DFT results

[DD-PBE0] O-site N dopant in low-density a-InGaZnO4 (5.24 g/cc), at an O site with original bond lengths of 1.84 and 1.84 Å (Ga–O) and 2.04 Å (Zn–O) (remark: a learned potential made the glass; not checked against measurements, and a related check on crystals missed; one site in one model): trap depth E_c − E_t (+1/−1) = 1.34 eV, trap level E_t − E_v (+1/−1) = 2.40 eV